{"formula": "MnRhZnGa", "sg": "F-43m, #216", "xc": "r2SCAN with spin–orbit coupling", "spin magnetisation [T]": 0.80}
{"formula": "V2FeRu", "sg": "P4/mmm", "xc": "r2SCAN with spin–orbit coupling", "spin magnetisation [T]": 0.26}
{"formula": "Ti2NbMo", "sg": "F-43m, #216", "xc": "r2SCAN with spin–orbit coupling", "spin magnetisation [T]": 0.37}
{"formula": "AgV4Se8", "sg": "F-43m, #216", "xc": "r2SCAN with spin–orbit coupling", "spin magnetisation [T]": 0.25}
{"formula": "Cs2RhCl2F4", "sg": "I4/mmm, #139", "xc": "r2SCAN with spin–orbit coupling", "spin magnetisation [T]": 0.06}
{"formula": "MgInMoF6", "sg": "P-31c", "xc": "r2SCAN with spin–orbit coupling", "spin magnetisation [T]": 0.23}
{"formula": "MnAuZn2", "sg": "Fm-3m, #225", "xc": "r2SCAN with spin–orbit coupling", "spin magnetisation [T]": 0.80}
{"formula": "Mn2Ni9Ge", "sg": "P4/mmm, #123", "xc": "r2SCAN with spin–orbit coupling", "spin magnetisation [T]": 1.05}
{"formula": "Cr4ZnGeC2", "sg": "P-6m2, #187", "xc": "r2SCAN with spin–orbit coupling", "spin magnetisation [T]": 0.07}
{"formula": "MoFe5", "sg": "F-43m, #216", "xc": "r2SCAN with spin–orbit coupling", "spin magnetisation [T]": 1.78}
{"formula": "LiCdWF8", "sg": "I-4, #82", "xc": "r2SCAN with spin–orbit coupling", "spin magnetisation [T]": 0.09}
{"formula": "FeZn2", "sg": "Cmcm, #63", "xc": "r2SCAN with spin–orbit coupling", "spin magnetisation [T]": 0.76}